AuCu3-type LaPb3 | PBE+D3(BJ) | electronic density of states near the Fermi level (within about 0.4 eV) 0.637 states/eV per atom